Calculated properties

Crystal, Space group, System, Theory, Theoretical smallest direct gap [eV]
Al5GaP6, P-4m2, under 1 GPa, M08-SO, 4.126